First-principles data

With rVV10, we obtain for BiHg3SbS2Cl8 (No. 8) a hole eff. mass (directional harmonic avg.) of 2.275 m0, an isotropic shear modulus μ (Hill approximation) of 10.32 GPa, an isotropic Young's modulus in the Voigt–Reuss–Hill (VRH) scheme of 27.73 GPa, a max. Γ phonon freq. (computed cell) of 318.7 cm⁻¹, an alloy formation enthalpy from the C2/m parent compounds Hg3Bi2S2Cl8 and Hg3Sb2S2Cl8 of 0.126 meV per atom and an isotropic Poisson ratio (VRH) of 0.344.
Calculations on a neutral indium vacancy in rock-salt indium(III) nitride (No. 225) (supercell of 32 atoms) with DFT (PBEsol) yield an average outward movement of the atoms coordinating the defect site of 0.156 Å and a maximum atomic displacement in the host lattice of 0.156 Å.
With r²SCAN+D4, we obtain for a sheet of BiSbSe2Te (No. 160) (3-layer slab) (remark: doubtful) a VBM depth below vacuum of 5.36 eV.
Calculations on LiNa3H4 (No. 221) with PW91 (remark: doubtful: it includes the strain energy of another functional's geometry) yield an alloy formation enthalpy from the Fm-3m parent compounds NaH and LiH of 42.91 meV per atom.
With r2SCAN meta-GGA, we obtain for the (100) surface of LaScAl2O6 (Imm2) (10.7 Å film) (remark: doubtful: the cells may differ in a second way, such as a distortion that only some of them made, so their differences needn't come from the stated change) a VBM depth below vacuum of 5.79 eV.
With DFT (PBEsol), we obtain for a nitrogen atom occupying an oxygen lattice site (next to 2 Ge and 1 Hf) in HfGe2SiO8 (No. 65) (6.25% N doping) (remark: doubtful) a maximum atom-resolved spin moment of 0.481 Bohr magnetons.
Calculations on Al5GaAs6 (No. 156) with WC yield a calculated largest Eg near the Fermi energy of 1.205 eV and a calculated energy separation between the highest filled and lowest empty states of 1.205 eV.
With DFT (PBEsol), we obtain for the (010) facet of PdTiSi2 (No. 11) (film 7.0 angstroms in thickness) a near-Fermi-level density of states (DOS, window half-width ≈ 0.2 eV) of 0.619 states/eV per atom.
With DFT-LDA, we obtain for the (100) facet of Ga2In3As5 (No. 119) (film 6.4 angstroms in thickness) (remark: doubtful: it includes the strain energy of another functional's geometry) a surface energy per unit area of 0.72 J/m².
With DFT-LDA, we obtain for a neutral W-on-Nb antisite in NbWS2Se2 (P-6m2) (24-atom cell, from the pure elements) (remark: doubtful: it includes the strain energy of another functional's geometry) an E_form of 0.71 eV.
With r2SCAN meta-GGA, we obtain for the (100) facet of MoTi3Si2C6 (No. 5) (film 9.7 angstroms in thickness) a WF of 3.90 eV.
With DFT-LDA, we obtain for the (11-20) facet of Al3P2As (No. 156) (film 7.8 angstroms in thickness) a VBM depth below vacuum of 5.72 eV.